{"formula": "(010) orthorhombic ScSn3 surface", "sg": "Cmcm, No. 63", "case": "outermost layer 2 Sn, subsurface Sc", "xc": "DFT-r2SCAN", "surface energy σ [J/m2]": 0.61}
{"formula": "(001) monoclinic MgAu2F8 surface", "sg": "C2/m, No. 12", "case": "outermost layer AuF4, subsurface Mg", "xc": "r2SCAN+rVV10", "surface energy σ [J/m2]": 0.20}
{"formula": "(1-11) triclinic Ag2Mo2O7 surface", "case": "outermost layer O, subsurface Ag", "xc": "DFT-r2SCAN", "surface energy σ [J/m2]": 0.37}
{"formula": "(111) monoclinic Ba2LaTaO6 surface", "sg": "P21/c, No. 14", "case": "outermost layer 2 O, subsurface 2 O and O", "xc": "DFT-r2SCAN", "surface energy σ [J/m2]": 0.92}